Simulation summary

Formula & Symmetry & Case & Method & Remark & Result & measured \\
\hline
ZrAgZnC2 & I-4m2 & at 1.5 GPa & PBE & - & min. optical phonon freq. at Γ (imag. as negative) 18.30 cm^-1 & - \\
Pb$_2$CoZnS$_4$ (lead cobalt zinc sulfide) & P4/mmm, no. 123 & - & HSEsol & - & computed bandgap 0.00 eV & - \\
AgCuO (silver copper oxide) & Cmme, no. 67 & at 2.5 GPa & PET-OMAD-S (machine-learned potential) & - & min. optical phonon freq. at Γ (imag. as negative) 38.97 cm^-1 & - \\
calcite-type VBO3 & R-3c & -2.4% biaxial strain in the (0001) plane & PBE & - & density of states within about 0.2 eV of the Fermi energy 0.371 states/eV per atom; spin polarization P close to the Fermi level 100 %; maximum local spin moment 1.897 Bohr magnetons & - \\
cubic LaAlO3 & Pm-3m & -0.5% biaxial strain in the (001) plane & PBE+D3(BJ) & - & computed smallest valence-to-conduction band gap at the same k-point 3.561 eV & unstrained LaAlO3 (perovskite, R-3c): band gap = 5.6 eV \\
Cs3CuO & P63/mmc & - & PBE+D3(BJ) & - & V/N 37.1 Å3/atom & - \\
Mg2PtO4 & Imma & -1.5% uniaxial strain along [001] & PET-MAD-S 1.6 (machine-learned potential) & - & V/N 11.0 Å3/atom & - \\
ordered Hf$_{0.25}$Ti$_{0.75}$Si$_2$ & Amm2, no. 38 & applied [100]–[010] shear of +4.5% & r2SCAN+rVV10 & - & computed bandgap 0.00 eV & - \\
Li6MgCl8 & Fm-3m & -2.25% biaxial strain in the (110) plane, other dimensions held & LDA & doubtful & strain energy per atom 6.006 meV/atom & - \\
TaMoO$_4$ (tantalum molybdenum oxide) & Cmmm, no. 65 & - & PBEsol & - & density of states within about 0.2 eV of the Fermi energy 0.534 states/eV per atom & - \\
alpha-NaAlO$_2$ & - & - & PBEsol & doubtful & m$_h$* (harmonic average over directions) 2.277 m₀ & - \\
SnGe$_4$S$_2$Se$_3$ & R3m, no. 160 & (10$\bar{1}$0)-plane biaxial strain: +2% & r2SCAN+rVV10 & - & strain energy per atom 3.203 meV/atom; average in-plane stress (σ$_{xx}$ + σ$_{yy}$)/2 (tensile > 0) 1.130 GPa & - \\
Hf2ZrTiO8 & I-42m & +1.6% uniaxial strain along [100], other dimensions held & PET-OMAD-S (machine-learned potential) & - & strain energy per atom 3.099 meV/atom; longitudinal stress in uniaxial tension (+) or compression (−) 5.743 GPa & - \\
CuCo$_2$GaO$_4$ (copper cobalt gallium oxide) & C2/m, no. 12 & - & PET-MAD-S 1.6 (machine-learned potential) & - & Hill shear modulus 89.13 GPa; Young's modulus (Voigt–Reuss–Hill average) 229.2 GPa; Hill-averaged Poisson ratio 0.286; polycrystalline longitudinal sound velocity 6.753 km/s; polycrystalline shear wave velocity 3.698 km/s; Debye temperature from elastic constants 569.1 K & - \\
KLiBi$_2$O$_6$ (potassium lithium bismuth oxide) & R3, no. 146 & - & SevenNet-0+D3(BJ) (machine-learned potential) & - & min. optical phonon freq. at Γ (imag. as negative) 124.8 cm^-1 & - \\
intermetallic NbAl$_2$ & I4/mmm, no. 139 & at 6 GPa & PET-OMAD-S (machine-learned potential) & - & V/N 15.5 Å3/atom & - \\